{"formula": "MnRb2Cl4", "sg": "I4/mmm, No. 139", "case": "Br at the Cl position (Br_Cl) (next to 1 Mn), on 1 of 16 sublattice sites", "xc": "r2SCAN+rVV10", "total spin moment ms of the cell [Bohr magnetons]": 0.000, "largest local spin magnetic moment μ_spin [Bohr magnetons]": 4.532}
{"formula": "VNb2Se4", "sg": "C2/m, No. 12", "xc": "BEEF-vdW", "remark": "not the ground state", "near-Fermi-level density of states (DOS, window half-width ≈ 0.2 eV) [states/eV per atom]": 0.404, "electron spin polarization in an energy window around EF [%]": 41.80, "largest local spin magnetic moment μ_spin [Bohr magnetons]": 2.058}
{"formula": "Ti4CrAlC2", "sg": "P-6m2", "case": "(11-20) surface, 6.0 Å film", "xc": "DFT-PBEsol", "remark": "doubtful", "E_vac − EF [eV]": 3.37}
{"formula": "ScYN2", "sg": "C2, No. 5", "case": "S at the N position (S_N) (site 1 of 3), on 1 of 24 sublattice sites", "xc": "DFT-PBEsol", "substitution energy [eV]": 0.00}